Simulation summary

A Zr interstitial in diamond cubic silicon (charge +2, spin 1, about C3v symmetry, nucleus: Si with 4 Si at 2.35 Å, 6.12 Å from the atom with the most spin, mean of 6 alike) was studied in DD-PBE0 on HSE06 geometries (remark: the isotropic part lacks core polarization), where its ²⁹Si Fermi contact term equals -3.83 MHz and its ²⁹Si anisotropic hyperfine parameter b (with A∥ = a + 2b) equals -0.41 MHz.